harmonic transition-state theory on RPBE//rev-vdW-DF2 gives O$_3$* → O$_2$* + O* on Cp-precovered Rh(211) (1.7 Cp/nm²) (A = 1.78 nm²) (remark: it may split as it lands; the search may have missed a lower arrangement of the layer; no saddle was found on the path) a log₁₀(k_−1/s⁻¹), reverse step, per site with θ = 1 for each reacting adsorbate, T = 300 °C of -9.7.
harmonic transition-state theory on RPBE//rev-vdW-DF2 predicts that the reaction Ru(CH2CHCHCH2)(PhEt)* + O* → Ru(PhEt)* + CH2CHCHCH2O* on Ru(10-11) (PhEt: ethylbenzene) (remark: the barrier may be far too high, as the path may not begin at the reactant's lowest pose; an earlier saddle may be higher) has a log₁₀(k_−1/s⁻¹), reverse step, per site with θ = 1 for each reacting adsorbate, T = 300 °C of -2.7.